Al-terminated θ-CuAl2(110) with one adsorbed Ta atom per cell, cut with its top layer 1.35 Å above the next (Al) layer, termination variant 1, 163 Å² surface cell by r²SCAN → mean Al-Ta bond length between added atoms and the substrate 2.77 Å, mean Cu-Ta bond length between added atoms and the substrate 3.30 Å